| compound | space group | system | method | remark | result |
|---|---|---|---|---|---|
| Al | Fm-3m | F-F pair (F off-centre on a vacant Al site), 108-site supercell, 2.27 Å apart, on lattice sites 3.99 Å apart, sharing 2 host neighbours, each F beside 3 Al | PBEsol on rescaled r²SCAN geometries | the same calculation in r2SCAN missed its lab check on indium's pairs in Cu and Ag; takes r2SCAN's k-mesh correction, which is too large for this functional; may include binding to the vacancy beside F; the interaction reaches far, so further shells and periodic images may matter | pair binding energy (positive when binding is favorable) 0.399 eV |
| lone cobalt adatom on suspended monolayer 1H-MoTe2 with one oxygen dopant replacing an Te atom of the upper face | - | - | HSE06+rVV10 on r²SCAN+rVV10 geometries | the same calculation in r2SCAN+rVV10 missed its lab check | binding energy at the most stable site, relative to the free atom (positive = bound) 2.00 eV; E_TS (through-sheet penetration, free atom = 0) -0.72 eV; ΔE_min (ref. adatom on pristine sheet) -0.76 eV; energy at the through-sheet saddle point with respect to an adatom on the defect-free sheet 0.51 eV |
| free-standing h-BN monolayer with one six-membered ring removed, plus one V adatom | - | - | rev-vdW-DF2 on r²SCAN+rVV10 geometries | the same calculation in r2SCAN+rVV10 missed its lab check | binding energy at the most stable site, relative to the free atom (positive = bound) 6.00 eV; ΔE_min (ref. adatom on pristine sheet) -5.23 eV |
| cubic Cu | Fm-3m | Mo-H pair (Mo on Cu's site and interstitial H), 108-site supercell, 3.22 Å apart, sharing 3 host neighbours, H beside 6 Cu | RPBE on rescaled r²SCAN geometries | not checked against measurements | pair binding energy (positive when binding is favorable) -0.102 eV |
| one F atom on unsupported defective graphene (single C vacancy) | - | - | HSE06-D3(BJ) on r²SCAN+rVV10 geometries | barely checked against measurements | binding energy at the most stable site (relative to the free atom, positive if bound) 4.33 eV; energy relative to ½ F2 (at its deepest site) -3.57 eV |
| one Fe atom on free-standing graphene with a single C vacancy whose 3 rim atoms are replaced by N | - | - | r²SCAN+rVV10 | this method missed its lab check | binding energy at the most stable site, relative to the free atom (positive = bound) 4.56 eV; E_TS (through-sheet penetration, free atom = 0) -2.95 eV; formation energy at the most stable site, referenced to bulk Fe 0.33 eV; energy of the penetration transition state referenced to bulk Fe 1.94 eV; ΔE_min (ref. adatom on pristine sheet) -3.90 eV; energy at the through-sheet saddle point with respect to an adatom on the defect-free sheet -2.29 eV |
| lone copper adatom on suspended monolayer 1H-WSe2 with one oxygen dopant replacing an Se atom of the upper face | - | - | HSE06+rVV10 on r²SCAN+rVV10 geometries | the same calculation in r2SCAN+rVV10 missed its lab check | binding energy at the most stable site, relative to the free atom (positive = bound) 0.92 eV; E_TS (through-sheet penetration, free atom = 0) 1.75 eV; ΔE_min (ref. adatom on pristine sheet) 0.00 eV; energy at the through-sheet saddle point with respect to an adatom on the defect-free sheet 2.67 eV |
| isolated Li atom on unsupported graphene with a 21.8° tilt GB made up of five- and seven-membered rings | - | - | rev-vdW-DF2 on r²SCAN+rVV10 geometries | the same calculation in r2SCAN+rVV10 missed its lab check | binding energy at the most stable site, relative to the free atom (positive = bound) 1.74 eV; E_TS (through-sheet penetration, free atom = 0) 1.69 eV; ΔE_min (ref. adatom on pristine sheet) -0.43 eV; energy at the through-sheet saddle point with respect to an adatom on the defect-free sheet 3.00 eV |